Calculated properties

Crystal & Symmetry & System & Method & Remark & Result \\
\hline
Ge5Si2C & Cmm2 & B substituting for C, 1 in 4 & hybrid DFT (HSE06) & doubtful & density of states within about 0.4 eV of the Fermi level 0.179 states/eV per atom \\
Pd$_{3}$MnS$_{4}$ & P4$_{2}$/m, tetragonal & - & DFT (r2SCAN) & - & formation energy -0.6 eV/atom \\
α-silver vanadium trioxide & - & - & HISS & - & computed smallest direct gap 3.877 eV \\
bridgmanite (MgSiO3) & Pnma & Ga substituting for Mg, 1 in 8 & HLE17 & - & net spin moment of the cell 0.999 μB; largest spin moment on one atom 0.539 μB \\